Q: What does r2SCAN give for the (11-20) surface of LaYBi2 (space group R-3m) (6.8 Å film)?
A: The work function φ is 3.6 eV.

Q: What does HSE06 give for the (110) surface of AuSnBi (space group F-43m) (9.7 Å film) (remark: doubtful: the k-mesh, or the interpolation on it, may be too coarse)?
A: The work function φ is 4.3 eV.

Q: What does HSE12 give for CrTiZrN3 (110) (space group I4mm) (4.3 Å film) (remark: doubtful: this k-mesh is coarse for a metal)?
A: The work function φ is 2.6 eV.

Q: What does HSE06 give for Pt8Ni (100) (space group I4/mmm) (8.2 Å film) (remark: doubtful)?
A: The work function φ is 4.9 eV.